Calculated properties

| Formula | Case | Theory | Remark | Result |
|---|---|---|---|---|
| oxygen interstitial defect in a-Ga-Zn-O, Ga/Zn = 2/1 | at a site where it rests at charge 0 as a peroxide ion, with O bonded to Ga at 1.89 Å, Zn at 2.10 Å, and O bonded to Ga at 1.95 Å, Zn at 2.16 Å, Zn at 2.22 Å, Fermi level at the conduction band minimum, against ½O2 | DFT-HSE06 | a learned potential made the glass; not checked against measurements, and a related check on crystals missed; a single hole may be bound too weakly; one site in one model | formation energy in charge state -1 -0.19 eV |
| Si2 adsorbed on Mo(110) | - | rev-vdW-DF2 | this method missed its lab check | reaction energy of formation from gaseous SiH4 and gaseous H2 -2.38 eV |
| interstitial O in loosely packed, low-density amorphous InGaZnO4 (5.24 g/cm³) | at a site where it rests at charge 0 as a peroxide ion, with O bonded to Zn at 1.96 Å, Zn at 2.10 Å, In at 2.23 Å, and O bonded to Zn at 2.01 Å, In at 2.32 Å, Fermi level at the conduction band minimum, against ½O2 | HISS | a learned potential made the glass; not checked against measurements, and a related check on crystals missed; a single hole may be bound too weakly; one site in one model | formation energy in charge state -1 -0.24 eV |
| CHOH adsorbed on Si-terminated ZrSi2(021) (axes c < a < b) | - | r2SCAN+rVV10//rev-vdW-DF2 | the same calculation in rev-vdW-DF2 missed its lab check | formation energy referenced to gas-phase CH4, H2O and H2 1.40 eV |